With HSE06 hybrid DFT, we obtain for Bi1 Cs1 O2 (No. 15) a theoretical minimum direct energy gap of 3.40 eV.
With r2SCAN meta-GGA, we obtain for Li1 O1 Rb1 (No. 62) a heat of formation of -1.5 eV per atom.